Computed values

formula, symmetry, theory, result
Cs4FeSbCl12, "P4/mmm, tetragonal", r2SCAN+U+rVV10, antimony electric field gradient (Vzz) -0.67 ×10²¹ V/m²; electric field gradient asymmetry η at the antimony nucleus 0.00; magnitude of the Sb quadrupole coupling constant 8.84 MHz; position of the highest-frequency peak in the antimony NQR spectrum 2.65 MHz
Sc2CrAuC, P4/mmm, r2SCAN meta-GGA, magnetic moment 0.5 Bohr magnetons per atom
Sr7Ru4O19, "C2/m, monoclinic", HSE06 hybrid DFT, electron effective mass along the lightest direction 4.9 m_e; electron DOS effective mass 8.2 m_e; electron effective density of states (Nc) at 300 K 5.9e+20 cm⁻³; hole effective mass 6.2 m_e; minimum hole effective mass over all directions 2.3 m_e; effective hole mass for density of states calculations 8.8 m_e
SrGaSnH, "P3m1, trigonal", r2SCAN meta-GGA, r²SCAN bandgap excluding SOC 0.76 eV
Bi3O2Se3, "I4/mmm, tetragonal", r2SCAN+rVV10, energy separation ΔE to the next valence band 0.15 eV
K2TlBO3, "Pmmn, orthorhombic", r2SCAN meta-GGA, mean atomic volume 18 Å³/atom
barium hexafluoronickelate(IV) (BaNiF6), "R-3m, rhombohedral", r2SCAN+U, first-order pressure coefficient of the electronic gap -3.8 meV/GPa; calculated volume deformation potential of the band gap aV 0.19 eV; calculated logarithmic volume derivative of the minimum direct bandgap 0.13 eV; bulk modulus 51.4 GPa
CoPt2Se6, "C2/m, monoclinic", r2SCAN+rVV10, Co–Se nearest-neighbor distance 2.37 angstrom; Pt–Se nearest-neighbor distance 2.49 angstrom
Ba3Hf2VO9, C2/m, r2SCAN+U, ⟨μ_spin(V)⟩ including induced moments 1 Bohr magnetons
ScMg2Rh4In, "P4/mmm, tetragonal", r2SCAN meta-GGA, mean Bader charge on scandium atoms 1.58 e; mean Bader charge on magnesium atoms 1.59 e; mean Bader charge on rhodium atoms -1.31 e; mean Bader charge on indium atoms 0.48 e
Zr4RhPd3, "Pm, monoclinic", r2SCAN meta-GGA, Im ε_inter at ħω = 3 eV 14; Im ε_inter at ħω = 5 eV 11
La2Pt2Ga, "Cmmm, orthorhombic", r2SCAN meta-GGA, compression modulus 80 GPa
Ba2Pt4ZnAs3, "P-4m2, tetragonal", r2SCAN meta-GGA, mean Bader charge on barium atoms 1.31 e; mean Bader charge on platinum atoms -0.71 e; mean Bader charge on zinc atoms 0.45 e; mean Bader charge on arsenic atoms -0.07 e
C9H20LiN3O2S, "P-1, triclinic", r2SCAN+rVV10, compression modulus 10 GPa
perovskite europium titanium oxide, "Pm-3m, cubic", r2SCAN meta-GGA, oxygen 2p occupation number per atom 4.9; mean energy of the filled oxygen 2p states measured from the Fermi level -5.00 eV
Cs2PuO5, P4/mmm, r2SCAN with spin–orbit coupling, valence-band spin splitting 0.00 meV; coefficient α of the SOC-induced valence-band spin splitting 0.00 eV Å; energy separation of the spin-split conduction bands 0.00 meV; conduction-band spin-splitting coefficient α 0.00 eV Å
BaSrMgSb2, "Cmc2_1, orthorhombic", r2SCAN+rVV10, mean atomic volume 35 Å³/atom
Sr3Ga2TaO9, "P-3m1, trigonal", r2SCAN meta-GGA, magnitude of the Ta quadrupole coupling constant 102 MHz; position of the highest-frequency peak in the tantalum NQR spectrum 21.8 MHz
YbMgCdP2, P3m1, r2SCAN meta-GGA, effective mass of electrons 0.32 m_e
La2PtCu, "Amm2, orthorhombic", r2SCAN meta-GGA, copper 3d occupation number per atom 9.7; mean energy of the filled copper 3d states measured from the Fermi level -3.19 eV
Cs2Cu(SeO4)2, P-1, r2SCAN meta-GGA, valence-band separation Ev1 − Ev2 within the VBM spin channel 0.59 eV
CaFeSbO5, "C2/c, monoclinic", r2SCAN+U, mean atoms-in-molecules (AIM) basin volume for Ca 12.6 Å^3; mean atoms-in-molecules (AIM) basin volume for Fe 9.6 Å^3; mean atoms-in-molecules (AIM) basin volume for Sb 8.8 Å^3; mean atoms-in-molecules (AIM) basin volume for O 14.7 Å^3
potassium metastannate (K2SnO3), "Pnma, orthorhombic", r2SCAN meta-GGA, stiffness coefficient c44 17.8 GPa; stiffness coefficient c55 31.7 GPa; stiffness coefficient c66 13.6 GPa
CsCu3TiSe4, P21/m, r2SCAN+rVV10, magnitude of the Ti quadrupole coupling constant 5.10 MHz; position of the highest-frequency peak in the titanium NQR spectrum 1.09 MHz
NiRuCuSi, "F-43m, cubic", r2SCAN meta-GGA, real dielectric function ε1(633 nm) -4.4; dielectric loss factor ε″ at 633 nm wavelength 17
SrNb10SiO19, "P6_3, hexagonal", r2SCAN meta-GGA, mean atoms-in-molecules (AIM) basin volume for Sr 17.3 Å^3; mean atoms-in-molecules (AIM) basin volume for Nb 11.2 Å^3; mean atoms-in-molecules (AIM) basin volume for Si 2.8 Å^3; mean atoms-in-molecules (AIM) basin volume for O 12.9 Å^3
Rb4Cl3F, Cmmm, r2SCAN+rVV10, Rb–F nearest-neighbor distance 2.94 angstrom; Rb–Cl nearest-neighbor distance 3.17 angstrom
Sr3PuN4, "Fmm2, orthorhombic", r2SCAN meta-GGA, magnetic moment 0.2 Bohr magnetons per atom
Gd2HfS5, "Pnma, orthorhombic", r2SCAN meta-GGA, mean Bader charge on gadolinium atoms 1.94 e; mean Bader charge on hafnium atoms 2.25 e; mean Bader charge on sulfur atoms -1.23 e
RbMgRuCl6, "P312, trigonal", r2SCAN+rVV10, mean atomic volume 28 Å³/atom
AgAuAl2Te4, I-42m, r2SCAN+rVV10, occupied Te 5s band center relative to the valence band maximum -11.85 eV; tellurium 5p occupation number per atom 4.5; occupied Te 5p band center relative to the valence band maximum -3.27 eV
CaZrSb2, "R-3m, rhombohedral", r2SCAN+rVV10, DOS at the Fermi level (SOC included) 0.20 per eV per atom